{"compound": "hydrogen interstitial (H_i) in a-In-Ga-Zn-O with In:Ga:Zn = 5:1:3", "system": "168-atom model no. 1", "method": "HISS + transition-state theory with r2SCAN prefactors", "remark": "a learned potential made the glass; the activation energy is too high, to judge by measurements", "log10 D (cm²/s) at 100 °C, q = +1": -17.5, "log10 D (cm²/s) at 200 °C, q = +1": -14.1, "log10 D (cm²/s) at 300 °C, q = +1": -12.0, "log10 D (cm²/s) at 400 °C, q = +1": -10.4}
{"compound": "hydrogen interstitial (H_i) in a-In-Ga-Zn-O with In:Ga:Zn = 4:1:1", "system": "174-atom model no. 6", "method": "HSE06 + transition-state theory with r2SCAN prefactors", "remark": "a learned potential made the glass; the activation energy is too high, to judge by measurements", "log10 D (cm²/s) at 100 °C, q = +1": -21.5, "log10 D (cm²/s) at 200 °C, q = +1": -16.8, "log10 D (cm²/s) at 300 °C, q = +1": -13.8, "log10 D (cm²/s) at 400 °C, q = +1": -11.7}
{"compound": "H interstitial in amorphous InGaZnO₄ (cooling rate 3 K/ps)", "system": "sample mean", "method": "HSE06 (relaxed in HSE06) + transition-state theory with r2SCAN prefactors", "remark": "a learned potential made the glass; the activation energy is too high, to judge by measurements", "base-10 logarithm of the defect diffusivity in cm²/s at 100 °C, Fermi energy at the conduction band edge, with trapping at charge -1": -17.4, "base-10 logarithm of the defect diffusivity in cm²/s at 200 °C, Fermi energy at the conduction band edge, with trapping at charge -1": -14.0}
{"compound": "hydrogen interstitial (H_i) in a-In-Ga-Sn-O with In:Ga:Sn = 4:1:1", "system": "155-atom model no. 4", "method": "r2SCAN + transition-state theory", "remark": "a learned potential made the glass; the activation energy is too high, to judge by measurements on In-Ga-Zn oxides", "log10 D (cm²/s) at 100 °C, q = +1": -19.1, "log10 D (cm²/s) at 200 °C, q = +1": -15.4, "log10 D (cm²/s) at 300 °C, q = +1": -12.9, "log10 D (cm²/s) at 400 °C, q = +1": -11.2}
{"compound": "V_O in a-Ga-Zn-O (Ga:Zn = 5:1)", "system": "sample mean", "method": "HSE06 (relaxed in HSE06) + transition-state theory with r2SCAN prefactors", "remark": "a learned potential made the glass; not checked against measurements", "log10 D (cm²/s) at 100 °C, q = +2": -23.7}
{"compound": "interstitial H in amorphous Ga-Zn oxide (Ga:Zn = 1:1)", "system": "162-atom sample no. 7", "method": "HSE06 (relaxed in HSE06) + transition-state theory with r2SCAN prefactors", "remark": "a learned potential made the glass; the activation energy is too high, to judge by measurements", "log10 D (cm²/s) at 100 °C, q = +1": -17.3, "log10 D (cm²/s) at 200 °C, q = +1": -14.1, "log10 D (cm²/s) at 300 °C, q = +1": -12.0, "log10 D (cm²/s) at 400 °C, q = +1": -10.5}
{"compound": "hydrogen interstitial (H_i) in a-In-W-Zn-O with In:W:Zn = 3:1:2", "system": "155-atom model no. 1", "method": "DD-PBE0 + transition-state theory with r2SCAN prefactors", "remark": "a learned potential made the glass; the activation energy is too high, to judge by measurements on In-Ga-Zn oxides", "log10 D (cm²/s) at 100 °C, q = +1": -15.6, "log10 D (cm²/s) at 200 °C, q = +1": -12.7, "log10 D (cm²/s) at 300 °C, q = +1": -10.8, "log10 D (cm²/s) at 400 °C, q = +1": -9.6}
{"compound": "H at an interstitial site in amorphous In-W oxide (In:W = 14:1 at. ratio)", "system": "156-atom model no. 2", "method": "HSE06 + transition-state theory with r2SCAN prefactors", "remark": "a learned potential made the glass; the activation energy is too high, to judge by measurements on In-Ga-Zn oxides", "log10 D (cm²/s) at 100 °C, q = +1": -14.7, "log10 D (cm²/s) at 200 °C, q = +1": -11.9, "log10 D (cm²/s) at 300 °C, q = +1": -10.0, "log10 D (cm²/s) at 400 °C, q = +1": -8.7}